First-principles data

Calculations on hexagonal sodium hexafluorotitanate (Na2TiF6) (No. 189) (on the lattice of Na2ZrF6) with TASK yield a calculated electronic band gap of 4.6 eV.
With r2SCAN, we obtain for SrZnCdF6 (P312) (+2% biaxial strain in the (0001) plane) a static dielectric constant of 8.
With HSE06, we obtain for trigonal Ge3C (No. 164) (remark: doubtful: it includes the strain energy of another functional's geometry) a ΔE_f of 0.6 eV per atom.
Calculations on monoclinic In2AuNiCu (No. 8) with PET-OMat-S (machine-learned potential) yield a V/N of 18 A^3/atom.